## AlBN2 (Cm), -0.5% biaxial strain in the (001) plane
r2SCAN+rVV10 results
electron effective mass: 0.76 m_0

## CrMo3O12 (Pm)
PBE results
electron effective mass: 1.63 m_0

## WCrO6 (P21/m)
rev-vdW-DF2 results
electron effective mass: 1.16 m_0

## BiSnSbS4, sheet
PBEsol results
electron effective mass: 0.15 m_0

## Cd3SSe2 (R3), +3% biaxial strain in the (0001) plane, other dimensions held
PBEsol results
electron effective mass: 0.06 m_0

## SiGe2N4 (P21/m), +6.75% shear strain between [001] and [010]
MS2 results
electron effective mass: 0.31 m_0

## InSi2VO8 (I-4m2)
PBEsol results
electron effective mass: 2.00 m_0

## palladium thiophosphate (Pd3P2S8) (P-3m1), +1.5% uniaxial strain along [1-100]
GLLB-SC results
electron effective mass: 1.17 m_0

## BaMgTe2O7 (Ama2)
r2SCAN results
electron effective mass: 1.02 m_0

## K3TeF (Pm-3m), +1.2% biaxial strain in the (001) plane
PBE results
electron effective mass: 0.28 m_0

## HfSi3O8 (P3), at 1.5 GPa
WC results
electron effective mass: 0.73 m_0

## ScGaO3 (R32), on the lattice of InGaO3
LDA results
electron effective mass: 0.41 m_0

## Ga3PO7 (R3m), +3% biaxial strain in the (0001) plane
PBE results
electron effective mass: 0.31 m_0

## HfSnS3Se (P3m1), +2.4% uniaxial strain along [1-100]
PBEsol results
electron effective mass: 0.45 m_0

## HfZrSiGeO8 (Cm)
r2SCAN results
remark: doubtful
electron effective mass: 1.02 m_0

## ZnGeCl6 (R-3), on the lattice of ZnSnCl6
WC results
electron effective mass: 0.58 m_0